Relaxed structures from a DFT study of Al substituting for Ir at the coincidence interface of IrAl(110) with O-terminated α-quartz SiO2(0001)

They can include metastable forms and reference structures, such as a clean host or a free molecule. Learned potentials proposed many of the starting structures, and made any amorphous part.

A slab (Al63Ir63O72Si30), relaxed in r2SCAN with the first 38 atoms held:
228
Lattice="0 8.4671 0 -14.9678 0 0 0 0 37.18" pbc="T T F"
Si -12.215 1.579 15.008
Si -9.733 5.807 15.061
Si -14.733 5.739 15.227
Si -7.29 1.727 15.259
Si -2.18 1.705 15.303
Si -4.706 5.992 15.285
O -13.592 0.952 15.493
O -0.994 4.904 15.822
O -10.976 5.304 15.922
O -5.91 1.82 16.134
O -8.476 5.984 16.102
O -3.346 6.146 16.165
O -8.473 1.477 16.342
O -11.264 1.665 16.34
O -3.3 1.253 16.43
O -0.937 1.65 16.403
O -5.817 5.534 16.43
O -13.713 5.913 16.502
Al -14.182 0.908 17.114
Al -2.096 5.154 17.146
Al -4.886 0.878 17.309
Al -7.585 5.045 17.321
Al -10.785 0.637 17.728
Al -10.874 5.057 17.655
Al -1.925 0.715 17.847
Al -7.863 0.76 17.882
Al -13.788 4.834 17.921
Ir -12.205 2.905 18.034
Al -4.857 4.988 17.969
Ir -9.213 7.127 18.039
Ir -6.293 2.949 18.109
Ir -0.476 2.998 18.096
Ir -9.199 3.079 18.081
Ir -3.297 3.081 18.127
Ir -3.395 7.19 18.108
Ir -12.468 7.272 18.088
Ir -6.241 7.305 18.103
Ir -0.278 7.27 18.103
O -8.783 2.973 6.51
O -6.067 7.247 6.506
O -11.347 7.251 6.537
O -13.937 2.913 6.642
O -3.557 3.071 6.626
O -1.343 7.322 6.617
O -4.597 2.246 7.547
O -7.071 6.499 7.527
O -12.169 6.411 7.644
O -2.254 6.449 7.623
O -9.658 2.237 7.65
O -14.806 2.131 7.753
Si -8.686 3.483 8.041
Si -11.26 7.683 8.093
Si -6.124 7.714 8.052
Si -13.857 3.38 8.188
Si -3.707 3.446 8.191
Si -1.342 7.669 8.196
O -6.764 0.634 8.499
O -9.306 4.867 8.517
O -11.969 0.527 8.651
O -14.517 4.739 8.694
O -4.413 4.786 8.686
O -2.047 0.504 8.783
O -7.413 3.148 8.976
O -9.95 7.38 8.989
O -12.58 3.052 9.116
O -4.957 7.345 9.102
O -0.103 7.288 9.154
O -2.575 3.05 9.271
Si -6.918 1.757 9.639
Si -9.422 6 9.655
Si -12.027 1.679 9.775
Si -14.517 5.912 9.799
Si -4.464 5.962 9.781
Si -2.068 1.65 9.91
O -10.559 1.951 10.39
O -5.513 2.025 10.401
O -13.031 6.181 10.364
O -3.007 6.203 10.44
O -7.988 6.259 10.364
O -0.606 1.879 10.549
O -8.009 1.246 10.712
O -10.491 5.497 10.758
O -13.048 1.204 10.943
O -0.54 5.469 11.012
O -5.503 5.553 10.954
O -3.103 1.202 11.081
Si -9.44 1.414 11.429
Si -11.932 5.7 11.453
Si -6.998 5.728 11.532
Si -4.586 1.523 11.631
Si -2.008 5.742 11.627
Si -14.47 1.467 11.661
O -9.858 8.44 12.018
O -12.386 4.295 12.093
O -7.495 4.3 12.093
O -5.227 0.212 12.316
O -2.569 4.409 12.349
O -14.933 0.133 12.442
O -9.308 2.479 12.634
O -11.837 6.827 12.603
O -14.352 2.678 12.721
O -1.953 6.913 12.735
O -4.502 2.674 12.763
O -6.982 6.787 12.76
Si -10.815 7.916 13.215
Si -8.432 3.674 13.254
Si -13.296 3.755 13.311
Si -6.138 7.974 13.446
Si -3.543 3.762 13.458
Si -0.983 7.945 13.507
O -11.604 0.707 13.804
O -9.402 4.803 13.84
O -14.094 4.985 13.962
O -7.148 0.54 14.162
O -1.943 0.606 14.169
O -4.498 4.861 14.16
O -12.372 3.078 14.432
O -9.951 7.266 14.399
O -7.509 3.116 14.464
O -2.628 3.064 14.602
O -5.148 7.372 14.591
O -0.205 7.199 14.695
Al -13.788 2.792 19.975
Al -10.786 2.819 20.024
Al -10.814 7.043 19.961
Al -1.824 7.045 20.029
Ir -12.287 0.701 20.075
Ir -9.325 0.693 20.051
Ir -6.334 0.716 20.112
Ir -3.339 0.707 20.08
Ir -0.349 0.741 20.088
Al -7.812 2.831 20.065
Al -4.823 2.807 20.082
Al -1.851 2.841 20.112
Ir -12.309 4.93 20.051
Ir -9.327 4.946 20.083
Ir -6.335 4.944 20.097
Ir -0.328 4.936 20.076
Ir -3.325 4.964 20.133
Al -7.813 7.037 20.06
Al -13.822 7.067 20.099
Al -4.831 7.069 20.113
Al -13.792 0.715 22.127
Al -10.828 0.704 22.131
Al -7.831 0.703 22.145
Al -1.841 0.71 22.13
Al -13.818 4.937 22.123
Al -10.802 4.941 22.131
Al -4.829 0.707 22.16
Ir -12.309 2.827 22.167
Ir -9.318 2.806 22.187
Ir -6.332 2.823 22.211
Ir -3.339 2.825 22.201
Ir -0.327 2.816 22.191
Al -7.836 4.945 22.159
Al -4.836 4.944 22.16
Al -1.822 4.945 22.163
Ir -12.301 7.039 22.172
Ir -6.334 7.049 22.21
Ir -9.331 7.061 22.188
Ir -3.325 7.05 22.212
Ir -0.344 7.065 22.182
Ir -12.307 0.698 24.264
Ir -9.326 0.7 24.289
Ir -6.337 0.689 24.279
Ir -3.33 0.687 24.256
Ir -0.327 0.694 24.254
Al -13.807 2.82 24.291
Al -10.822 2.816 24.281
Al -7.815 2.823 24.309
Al -4.826 2.817 24.303
Al -1.831 2.811 24.289
Ir -12.311 4.93 24.258
Ir -9.32 4.93 24.285
Ir -6.325 4.941 24.304
Ir -3.33 4.922 24.288
Ir -0.338 4.937 24.27
Al -7.839 7.049 24.302
Al -4.816 7.043 24.312
Al -1.829 7.047 24.319
Al -13.805 7.05 24.265
Al -10.827 7.055 24.303
Ir -0.336 2.814 26.347
Al -13.818 0.714 26.394
Al -10.826 0.699 26.442
Al -7.821 0.706 26.414
Al -4.855 0.685 26.374
Al -1.781 0.679 26.371
Ir -3.324 2.736 26.358
Ir -12.294 2.806 26.362
Ir -9.32 2.819 26.383
Ir -6.323 2.819 26.377
Al -13.807 4.922 26.385
Al -10.831 4.945 26.384
Al -7.821 4.932 26.447
Al -4.776 4.914 26.45
Al -1.878 4.924 26.431
Ir -6.342 7.044 26.391
Ir -0.295 7.045 26.368
Ir -12.344 7.068 26.373
Ir -9.332 7.056 26.395
Ir -3.327 7.059 26.375
Ir -3.317 0.619 28.381
Ir -12.341 4.877 28.413
Ir -0.322 4.894 28.404
Ir -9.33 0.713 28.506
Ir -6.265 0.735 28.472
Ir -12.33 0.797 28.494
Ir -0.364 0.805 28.47
Ir -9.33 4.965 28.491
Ir -6.32 4.974 28.507
Ir -3.331 5.214 28.547
Al -13.845 2.824 28.608
Al -7.782 2.777 28.55
Al -10.812 2.895 28.569
Al -10.958 7.002 28.566
Al -4.917 7.102 28.645
Al -1.606 7.085 28.649
Al -7.811 7.151 28.575
Ir -4.661 2.932 28.763
Ir -1.999 2.936 28.751
Ir -13.831 7.128 28.834
Al -10.841 0.716 30.371
Al -4.741 1.167 30.422
Al -1.894 1.181 30.428
Al -7.855 4.966 30.37
Al -13.796 5.338 30.363
Al -3.317 3.631 30.678
